Computed values

rutile GeO2 (P42/mnm) with H on 1.04% of the O sites (7.5×10²⁰ cm⁻³), periodic array of neutral dopants, at the undoped r2SCAN lattice, no spin-orbit coupling
functional: LAK on r2SCAN geometries
remark: the same calculation in HSE06 missed its lab check; the Fermi level is uncertain
EF − EV: 3.655 eV
increase in the optical absorption threshold energy: 0.936 eV

In-doped wurtzite CdS (P6₃mc) with In on 2.78% of the Cd sites (5.5×10²⁰ cm⁻³), periodic array of neutral dopants, at the undoped r2SCAN+rVV10 lattice, no spin-orbit coupling
functional: HSE06 on r2SCAN geometries
remark: this method missed its lab check
EF − EV: 3.027 eV
increase in the optical absorption threshold energy: 0.964 eV
conduction-electron optical mass m_opt: 0.365 m_0
unscreened plasma energy ħω_p: 1.45 eV